Calculated properties

reaction 3 MoI4(g) + 7 SiHCl3(g) + H2(g) → Mo3Si(s) + 6 SiCl2I2(g) + 9 HCl(g)
functional: ωB97M(2) with measured sublimation enthalpies and rev-vdW-DF2's formation energy of the solid
remark: the same calculation in ωB97M-V missed its lab check
enthalpy of reaction at 298 K: -0.48 eV